Calculations on defect chalcopyrite zinc gallium telluride with r2SCAN with spin-orbit coupling yield a split-off energy Δ0 at the VBM in r²SCAN of 0.844 eV, a r2SCAN spin splitting at the valence band maximum of 0.000 meV, a coefficient of the k-linear term in the valence-band-edge spin splitting calculated with r2SCAN of 0.11 eV Å, a Rashba contribution to the spin texture at the valence band edge (r2SCAN) of 0.00 % and a spin splitting at the bottom of the conduction band with the r2SCAN meta-GGA of 19 meV.
Calculations on copper aluminum ditelluride (CuAlTe2) in No. 122 with r2SCAN with spin-orbit coupling yield a split-off energy Δ0 at the VBM in r²SCAN of 0.486 eV, a r2SCAN spin splitting at the valence band maximum of 0.000 meV, a coefficient of the k-linear term in the valence-band-edge spin splitting calculated with r2SCAN of 0.12 eV Å, a Rashba contribution to the spin texture at the valence band edge (r2SCAN) of 0.00 % and a r2SCAN share of the spin texture along one axis near the VBM of 50 %.
Calculations on In2GeS in No. 122 with r2SCAN with spin-orbit coupling yield a split-off energy Δ0 at the VBM in r²SCAN of 0.127 eV, a r2SCAN spin splitting at the valence band maximum of 38 meV, a coefficient of the k-linear term in the valence-band-edge spin splitting calculated with r2SCAN of 0.28 eV Å, a Rashba contribution to the spin texture at the valence band edge (r2SCAN) of 0.00 % and a r2SCAN share of the spin texture along one axis near the VBM of 50 %.
Calculations on BeZnTe2 in No. 115 with r2SCAN with spin-orbit coupling yield a split-off energy Δ0 at the VBM in r²SCAN of 0.893 eV, a r2SCAN spin splitting at the valence band maximum of 0.000 meV, a coefficient of the k-linear term in the valence-band-edge spin splitting calculated with r2SCAN of 0.03 eV Å, a Rashba contribution to the spin texture at the valence band edge (r2SCAN) of 0.00 % and a spin splitting at the bottom of the conduction band with the r2SCAN meta-GGA of 0.000 meV.